Calculated properties

C6H4ClNO2 (P1), at 6 GPa by PET-OMat-S+D3(BJ) (machine-learned potential) (remark: without LO-TO splitting) → maximum zone-center phonon frequency (no LO-TO splitting) 3195 1/cm